Task: estimate the DFT (PBEsol) result for ScCo2Hf (Fm-3m, No. 225).
Answer: calculated density 9.522 g cm⁻³, mean nearest-neighbour distance 2.684 Å, unit-cell parameter a 6.198 Å and average nearest-neighbor distance at the 8-coordinate Hf site 2.684 Å

Q: What does r2SCAN meta-GGA give for Hg4SeS3 (Amm2, No. 38)?
A: The calculated density is 7.181 g cm⁻³, the mean nearest-neighbour distance is 2.545 Å, the unit-cell parameter a is 4.257 Å, the unit-cell edge length b is 10.21 Å, the cell parameter along the c axis is 10.40 Å and the S–neighbour distance averaged over the 4 closest atoms is 2.582 Å.

Q: What does r2SCAN meta-GGA give for AgAl2O3Cl (Cm, No. 8)?
A: The calculated density is 3.979 g cm⁻³, the mean nearest-neighbour distance is 1.886 Å, the unit-cell parameter a is 10.62 Å, the unit-cell edge length b is 3.088 Å, the cell parameter along the c axis is 6.305 Å and the conventional-cell β is 97.79 degrees.

Task: estimate the r2SCAN+D3(BJ) result for SbAsSSe2 (C2/m, No. 12).
Answer: calculated density 5.286 g cm⁻³, mean nearest-neighbour distance 2.625 Å, unit-cell parameter a 18.93 Å, unit-cell edge length b 3.846 Å, cell parameter along the c axis 6.721 Å and conventional-cell β 96.62 degrees

Q: What does r2SCAN+rVV10 give for BAl3N3Sb (P3m1, No. 156)?
A: The calculated density is 3.934 g cm⁻³, the mean nearest-neighbour distance is 1.868 Å, the unit-cell parameter a is 3.100 Å, the cell parameter along the c axis is 12.96 Å and the mean first-shell distance at the B site is 1.438 Å.

Task: estimate the HSE06 hybrid DFT result for Li2BaCaAs2 (P-3m1, No. 164).
Answer: calculated density 4.005 g cm⁻³, mean nearest-neighbour distance 2.826 Å, unit-cell parameter a 4.529 Å, cell parameter along the c axis 7.962 Å and average nearest-neighbor distance at the 3-coordinate As site 2.632 Å

Task: estimate the r2SCAN meta-GGA result for antiperovskite Sr3SnO (Pm-3m) (+0.8% uniaxial strain along [001]).
Answer: calculated density 4.821 g cm⁻³, mean nearest-neighbour distance 2.787 Å, shortest O nearest-neighbour distance 2.569 Å, longest O–neighbour distance in the first coordination sphere 2.594 Å and average transverse strain -0.167 %
When unstrained Sr3SnO (perovskite type, Pm-3m) is measured, the density is 4.78 g/cm³.

Q: What does HSE06 hybrid DFT give for Cs2MgCl4 (I4/mmm)?
A: The calculated density is 3.211 g cm⁻³, the mean nearest-neighbour distance is 2.812 Å, the unit-cell parameter a is 5.125 Å, the cell parameter along the c axis is 17.00 Å and the average nearest-neighbor distance at the 6-coordinate Mg site is 2.538 Å.

Task: estimate the r2SCAN meta-GGA result for Pd2AgAu (P2/m).
Answer: calculated density 13.37 g cm⁻³, mean nearest-neighbour distance 2.829 Å, Ag–neighbour distance averaged over the 12 closest atoms 2.832 Å and Au–neighbour distance averaged over the 12 closest atoms 2.832 Å

Task: estimate the r2SCAN meta-GGA result for LaPd2Al (R-3m).
Answer: calculated density 7.525 g cm⁻³, mean nearest-neighbour distance 2.735 Å, unit-cell parameter a 4.393 Å, cell parameter along the c axis 15.00 Å and average nearest-neighbor distance at the 6-coordinate Al site 2.609 Å

Task: estimate the r2SCAN meta-GGA result for Na2TaBiO6 (Fm-3m, No. 225).
Answer: calculated density 6.752 g cm⁻³, mean nearest-neighbour distance 2.153 Å, unit-cell parameter a 8.058 Å and average nearest-neighbor distance at the 12-coordinate Na site 2.849 Å

Task: estimate the HSE06 hybrid DFT result for Al4Ga2Sb5As (R3, No. 146).
Answer: calculated density 4.597 g cm⁻³, mean nearest-neighbour distance 2.578 Å, unit-cell parameter a 7.419 Å, cell parameter along the c axis 21.17 Å, Sb–neighbour distance averaged over the 4 closest atoms 2.659 Å and As–neighbour distance averaged over the 4 closest atoms 2.498 Å

Task: estimate the r2SCAN meta-GGA result for ZrHfMo (I4mm, No. 107).
Answer: calculated density 10.09 g cm⁻³, mean nearest-neighbour distance 2.847 Å, unit-cell parameter a 3.389 Å, cell parameter along the c axis 10.48 Å and average nearest-neighbor distance at the 13-coordinate Hf site 3.144 Å

Q: What does r2SCAN meta-GGA give for Hf2Ga (I4/mmm, No. 139)?
A: The calculated density is 11.96 g cm⁻³, the mean nearest-neighbour distance is 2.900 Å, the unit-cell parameter a is 3.336 Å, the cell parameter along the c axis is 10.64 Å and the average nearest-neighbor distance at the 14-coordinate Hf site is 3.157 Å.

Task: estimate the r2SCAN meta-GGA result for A15 V3Au (Pm-3n, No. 223) (ε_biax = +1.6% in the (110) plane).
Answer: calculated density 10.08 g cm⁻³, mean nearest-neighbour distance 2.488 Å, shortest V nearest-neighbour distance 2.398 Å, longest V–neighbour distance in the first coordination sphere 3.016 Å and strain along the (110) plane normal -1.557 %

Task: estimate the r2SCAN meta-GGA result for GeSiN2O (Cc, No. 9).
Answer: calculated density 3.753 g cm⁻³, mean nearest-neighbour distance 1.692 Å, unit-cell parameter a 9.126 Å, unit-cell edge length b 5.631 Å, cell parameter along the c axis 4.985 Å and conventional-cell β 90.75 degrees